hybrid DFT (HSE06) gives interstitial Ti in beta-Si3N4 (P63/m) (charge +2, spin 1, about S6 symmetry, nucleus: N with 3 Si at 1.77 to 1.78 Å and 1 Ti at 2.39 Å, 2.39 Å from the atom with the most spin, mean of 6 alike) a principal ¹⁴N hyperfine value (smallest in size) of -0.42 MHz, a principal ¹⁴N hyperfine value (middle in size) of -0.63 MHz, a principal ¹⁴N hyperfine value (largest in size) of -0.99 MHz and a core-polarization part of the isotropic ¹⁴N hyperfine coupling of 0.25 MHz.
r2SCAN+rVV10 gives tetrakis(tert-butoxo)hafnium adsorbed on a full inhibitor layer of ethanol (bound by EtOH → C2H5O* + ½ H2; 5.7 per nm²), less one molecule per cell, on bare Ru(0001) surface (1.57 nm² supercell) (remark: not checked against measurements) a molecular adsorption energy (negative if bound) of -0.91 eV.
HSE06 on r2SCAN geometries gives an O atom (bonded to 3 In and 1 Zn; 2.60 Å from the defect) at interstitial H (charge -1; as H on metal; nearest metals In at 1.7 Å, Zn at 2.4 Å, Zn at 2.4 Å, Zn at 2.5 Å and In at 2.8 Å) in amorphous mixed oxide of indium, gallium and zinc in the atomic proportions 3:1:2 (remark: such values missed their lab check; a learned potential made the glass; usually not the lowest form at this charge) a quadrupole coupling C_Q of ¹⁷O of -1.32 MHz.
LAK on r2SCAN geometries gives an O atom (bonded to 1 In and 2 Zn; to 2 In and 2 Zn without the defect; 3.61 Å from the defect) at an O vacancy holding two H (charge 0; as two H on metals; the missing O was bonded to 2 In and 1 Ga; nearest metals Ga at 1.7 Å, In at 2.0 Å, In at 2.4 Å, Ga at 3.3 Å and Zn at 3.8 Å) in amorphous InGaZnO4 of low density (4.75 g/cm³) (remark: such values missed their lab check; a learned potential made the glass) a quadrupole coupling C_Q of ¹⁷O of 4.20 MHz.
HSE06-D3//r2SCAN+rVV10 gives RuCp2 adsorbed on 4H-SiC(0001), with one OH on each top Si atom (1.02 intact molecules per nm²) (remark: not checked against measurements; an idealized termination) an adsorption energy (negative if bound) of -0.58 eV.
DFT (r2SCAN) gives InAs (F-43m) (under uniaxial tension along [111], all other stress components relaxed) a transverse strain (along [1-10], at 1% tensile strain) of -0.2 %, a transverse strain (along [1-10], at 2.5% tensile strain) of -0.5 %, a transverse strain (along [1-10], at 5% tensile strain) of -1.0 %, a transverse strain (along [1-10], at 7.5% tensile strain) of -1.4 %, a transverse strain (along [1-10], at 10% tensile strain) of -1.7 % and a transverse strain (along [1-10], at 12.5% tensile strain) of -1.9 %.
r2SCAN+rVV10 gives a free-standing (010) film of 6 cation layers cut from polar orthorhombic (Pca21) HfO2 (polar axis c, with 2 × (O replaced by NH) on each face per 26 Å² cell) (remark: not checked against measurements) a mean bond length of O bound to 3 cations (at the surface) of 2.11 Å, a mean Bader charge of O bound to 3 cations (at the surface) of -1.34 e, a mean bond length of O bound to 4 cations (at the surface) of 2.18 Å and a mean Bader charge of O bound to 4 cations (at the surface) of -1.32 e.
DD-PBE0 gives interstitial H in amorphous In-Ga-Zn oxide (In:Ga:Zn = 3:2:1) (174-atom sample no. 3) (remark: a learned potential made the glass; not checked against measurements) a transition level below conduction band (+1/-1, between each charge's most stable site, counting only the hydride at -1) of -0.77 eV and a transition level below conduction band (+1/-1, between each charge's most stable site) of -0.53 eV.
r2SCAN ΔSCF on r2SCAN+rVV10 geometries gives a surface Al atom (bonded to F and 3 O; 1.6 Å below the adsorbate-free surface's top heavy atom) beside intact adsorbed ClF3 on non-crystalline Al2O3 carrying 7.2 fluorine atoms per nm² of surface (adsorption density 0.90 nm⁻²) (remark: its lab check passed, but had no case like this; one small patch, and a learned potential made the glass; the surface is metastable, as it has a lower form; partly dissociated, with a bond stretched by over 18%; its calibration, in a metal, may not carry over; a bond of the surface opens) a core-level Al 2p3/2 binding energy (from the vacuum level of the adsorbate-free surface, calibrated to one measured line) of 81.07 eV.
B2GP-PLYP-D3(BJ)//ωB97X-D3(BJ) gives gaseous PtF3⁻ (singlet, anion of: platinum trifluoride) an electronic energy of the triplet relative to the singlet of 0.41 eV.
DFT (r2SCAN) predicts that a Ga atom (bonded to 5 O; 2.94 Å from the defect) at an O vacancy holding one H (charge -1; as H on metal; the missing O was bonded to 3 Ga; nearest metals Ga at 1.8 Å, Ga at 1.9 Å, Ga at 2.4 Å, Ga at 3.3 Å and Ga at 3.6 Å) in amorphous Ga2O3 (remark: not checked against measurements; a learned potential made the glass; metals trap two of the electrons, and in HSE06 such forms are almost never as stable as charge +1; without the cell's charged background, about 0.2 eV higher per unit of positive charge; with the core hole its sign may differ) has an initial-state Ga 1s binding-energy shift (relative to its element's mean in the defect-free film) of -0.12 eV and an initial-state Ga 1s binding-energy shift (relative to the same atom without the defect) of 0.08 eV.
DFT (PBEsol) predicts that the polar Pca2₁ phase of Hf0.5Zr0.5O2 with 6.25 cat.% V and N on 3.12% of anion sites (no applied stress, one quasirandom Hf15Zr15V2O62N2 supercell, single-domain homogeneous reversal, Pbcm-mediated, O crossing from one side of the cation planes to the other) (remark: the same calculation in r2SCAN+rVV10 missed its lab check; real films switch at far lower fields) has an intrinsic coercive field from the path's steepest slope (forward) of 15.2 MV/cm and an intrinsic coercive field from the path's steepest slope (backward) of 15.3 MV/cm.
hybrid DFT (HSE06) gives an O vacancy with added H near the interface of orthorhombic Hf0.5Zr0.5O2(100) on amorphous SiO2 (within orthorhombic-phase Hf0.5Zr0.5O2 at a distance of 0.7 Å from interface 1) (remark: one site in one model; the passivant doesn't stay bonded at the defect; its depth differs with its charge; not checked against measurements) a binding energy (positive if bound) relative to a free H atom (charge +2 before and after) of 1.11 eV.
PBEsol + defect scattering theory gives a Ni substitutional in Mo (Im-3m) a residual resistivity in the dilute limit of 6.18 μΩ cm per at.%.
ωB97M-V//ωB97X-D3(BJ) gives the gas-phase reaction (CF3CO)2O⁻ → CF3C(O)OC(O)CF2 + F⁻ (parent molecule: trifluoroacetic anhydride) (remark: not checked against measurements) a dissociation energy at 0 K of 2.75 eV.
HSE06-D3(BJ)//r2SCAN+rVV10 predicts that the reaction Si3H8(g) → Si2H5* + SiH3* (dissociative adsorption) at neighbouring atoms of two dimers in one row (bare Si and bare Si) on otherwise H-terminated Si(001)-(2×1) (2.36 nm² surface cell) (remark: not checked against measurements) has an adsorption energy before reaction (negative if bound) of -0.77 eV and a reaction energy (from the separated reactants to the product) of -3.12 eV.